First-principles data

optB86b-vdW run on hexagonal PtSn2Ti6 [P-62m] finished: density of states within about 0.4 eV of the Fermi level = 1.094 states/eV per atom
r²SCAN run on NiAgAl3 [I4mm] finished: density of states within about 0.4 eV of the Fermi level = 0.399 states/eV per atom
HSE run on La8IrPt5 [I-4] finished: density of states within about 0.4 eV of the Fermi level = 0.706 states/eV per atom
r2SCAN+SOC run on tetragonal PdCo2Si2 [P4/mbm], substitutional Ge impurity at the Si site (Ge_Si), substitution level 1/12 finished: density of states within about 0.4 eV of the Fermi level = 0.519 states/eV per atom
r2SCAN+rVV10 run on orthorhombic AuPt2Ni2Sc [Imm2] finished: density of states within about 0.4 eV of the Fermi level = 0.752 states/eV per atom
rVV10 run on 6R-TaS2, substitutional Bi impurity at the S site (Bi_S) (site 4 of 4), substitution level 1/16 finished: density of states within about 0.4 eV of the Fermi level = 0.552 states/eV per atom
GAM run on monoclinic HfGe2 [C2/c], substitutional Ga impurity at the Ge site (Ga_Ge) (6-fold site), substitution level 1/20 finished: density of states within about 0.4 eV of the Fermi level = 0.284 states/eV per atom
MS1 run on YRh2Bi2 [Pmmn], neutral Bi interstitial, 30-atom cell finished: density of states within about 0.4 eV of the Fermi level = 0.525 states/eV per atom
HISS run on cubic AuMn2S4 [Fd-3m], substitutional Bi impurity at the Au site (Bi_Au), substitution level 1/4 finished: density of states within about 0.4 eV of the Fermi level = 0.308 states/eV per atom, spin polarisation near the Fermi level = 96.96 %, net spin moment of the cell = 30 μB, largest spin moment on one atom = 4.299 μB
r2SCAN+rVV10 run on triclinic V2Zr5C2N5 [P1], neutral N-site vacancy (v_N) (site 5 of 5), calculated in a cell of 28 atoms (remark: doubtful: the cells may differ in a second way, such as a distortion that only some of them made, so their differences needn't come from the stated change) finished: density of states within about 0.4 eV of the Fermi level = 0.367 states/eV per atom
r²SCAN run on Ba6Sr2Mg [Cm] finished: density of states within about 0.4 eV of the Fermi level = 1.335 states/eV per atom, energy of mixing from Ba8Mg and Sr8Mg in the I4/mmm structure = 3.228 meV/atom
HSE run on hexagonal AlZr4N3 [P63/mmc], neutral Al-on-N antisite defect (Al_N) (site 2 of 2), calculated in a cell of 48 atoms finished: density of states within about 0.4 eV of the Fermi level = 0.214 states/eV per atom
r2SCAN+D3(BJ) run on tetragonal In3ZnBa [I4mm] finished: density of states within about 0.4 eV of the Fermi level = 0.337 states/eV per atom
rSCAN run on La2Pd2Bi [P4/mbm] finished: density of states within about 0.4 eV of the Fermi level = 0.582 states/eV per atom
r²SCAN run on hexagonal NiPdFe [P-6m2] finished: density of states within about 0.4 eV of the Fermi level = 0.733 states/eV per atom, spin polarisation near the Fermi level = -64.21 %, largest spin moment on one atom = 3.184 μB
HISS run on tetragonal Pd8TeS [P-4] finished: density of states within about 0.4 eV of the Fermi level = 0.328 states/eV per atom
GGA-PBEsol run on trigonal TiNbCSn [P-3m1], neutral C-site vacancy (V_C) (next to 6 Nb), calculated in a cell of 32 atoms finished: density of states within about 0.4 eV of the Fermi level = 0.507 states/eV per atom
r2SCAN+D4 run on orthorhombic Mg8Sb3AsN2 [Amm2] finished: density of states within about 0.4 eV of the Fermi level = 0.389 states/eV per atom
LDA run on rhombohedral V3Zr2Hf3N8 [R3m] (remark: doubtful: the cell's symmetry or starting geometry may have kept it from a lower structure) finished: density of states within about 0.4 eV of the Fermi level = 0.541 states/eV per atom
r2SCAN+D3(BJ) run on tetragonal GaZr4Si [I422] finished: density of states within about 0.4 eV of the Fermi level = 0.757 states/eV per atom
GGA-PBEsol run on Ti3Cu [P4/mmm], neutral Ti vacancy (next to 12 Ti), 32-atom cell (remark: doubtful: the average over energy may be far from the value at the Fermi level itself, and can even change the other way) finished: density of states within about 0.4 eV of the Fermi level = 1.126 states/eV per atom
GGA-PBEsol run on Ta3Nb2N5 [P-6m2], neutral Ta-on-Nb antisite, 40-atom cell finished: density of states within about 0.4 eV of the Fermi level = 0.114 states/eV per atom
r2SCAN+SOC run on trigonal W2Ta5CN6 [P3m1], substitutional O impurity at the N site (O_N) (site 3 of 6), doped with 16.7% oxygen finished: density of states within about 0.4 eV of the Fermi level = 0.294 states/eV per atom
HSE run on orthorhombic WIrO5 [Amm2], neutral W-on-Ir antisite defect (W_Ir), calculated in a cell of 28 atoms finished: density of states within about 0.4 eV of the Fermi level = 0.218 states/eV per atom